DFT results

Crystal & Space group & System & Method & Remark & Result \\
\hline
La4Ir3Ga & Pmm2 & Fe substituting for Ir (site 2 of 3), 1 in 12 & MACE-MPA-0 (machine-learned potential) & - & substitutional energy 1.77 eV \\
Au3SnBi3 & - & (10-11) film, about 14 Å thick (on the ordered crystal's own axes), with As for the outermost Bi & HSE06 hybrid DFT & - & work function Φ 4.58 eV \\
(001) Pt2Ni surface & I4_1/amd & 11.4 Å thick layer & DFT (PBEsol) & - & work function Φ 5.50 eV \\
M-type GdTaO4 & C2/c & Pb substituting for Ta, 1 in 4 & DFT (PBEsol) & - & lattice parameter a 7.132 Å; unit-cell edge length b 11.04 Å; c 5.154 Å; average of the 4 shortest interatomic distances from the doping site 2.089 Å; change in cell volume per atom 2.126 % \\
MgYSn2 & I-42m & - & BLYP & - & mean density of states in a window of roughly ±0.4 eV centred on EF 0.290 states/eV per atom \\
LaCoPdSb2 & P4/nmm & - & DFT (PBEsol) & - & bulk elastic modulus 116 GPa \\
AgBi2Se3Cl & P2_1/m & - & HSE06 hybrid DFT & - & computed largest Eg near the Fermi energy 1.112 eV; computed HOMO-LUMO energy gap ΔEHL 1.112 eV \\
InAlGaN3 & Pmn21 & - & PBE0 & doubtful: it includes the strain energy of another functional's geometry & formation energy referenced to the Pmn21 phases of InGa2N3 and InAl2N3 -8.660 meV/atom \\
β-TaNO & - & P incorporated on the N sublattice (P_N), substitution level 1/16 & PET-OMat-S (machine-learned potential) & - & substitutional energy 4.45 eV \\
CoPtCuAl5 & - & (110)-oriented film, thickness ≈ 8 Å, Ni substituted for the outermost Al & DFT (PBEsol) & - & work function Φ 4.73 eV \\
ScAlN2 & P4/nmm & (101) surface, 11.5 Å film & SCAN+rVV10 & - & valence band maximum below the vacuum level 3.17 eV \\
Ga4Al2BP7 & R3m & - & HSE06 hybrid DFT & - & computed largest Eg near the Fermi energy 1.506 eV; computed HOMO-LUMO energy gap ΔEHL 1.506 eV \\
AmCl3 & P63/m & (0001) surface, 8.2 Å film & LDA+U & doubtful: it includes the strain energy of another functional's geometry & γ_surf 0.35 J m-2 \\
Ti2MnIn & P4/mmm & - & r2SCAN meta-GGA & - & lattice parameter a 3.079 Å; c 6.713 Å; calculated density 6.929 g/cc; average nearest-neighbour interatomic distance 2.668 Å; shortest interatomic distance d_min 2.576 Å \\
YCuAl2 & C2/m & - & r²SCAN+SOC & - & mean density of states in a window of roughly ±0.4 eV centred on EF 0.487 states/eV per atom \\
wurtzite BeO & P63mc & Pt substituting for Be, 1 in 18 & WC & - & M_tot per cell 2 μB; largest single-site spin moment (m_max) 0.865 μB \\